[r2SCAN+SOC] ordered Hf0.5Ti0.5N (P-6m2): density of states within about 0.2 eV of the Fermi level = 0.273 states/eV per atom
[DFT-PBEsol] ordered Hf0.5Ti0.5Ge (Pmma), biaxial ε∥ = +2%, (001) plane: density of states within about 0.2 eV of the Fermi level = 0.494 states/eV per atom, energy relative to the unstrained cell = 8.289 meV/atom, mean in-plane stress, positive in tension = 3.836 GPa
[RPBE] CaPd5 (P6/mmm): density of states within about 0.2 eV of the Fermi level = 0.958 states/eV per atom
[DFT-PBE] HfMo3N4 (C2/m), +1.2% strain applied along the [100] axis: density of states within about 0.2 eV of the Fermi level = 0.392 states/eV per atom, energy relative to the unstrained cell = 2.703 meV/atom, uniaxial stress, positive in tension = 6.864 GPa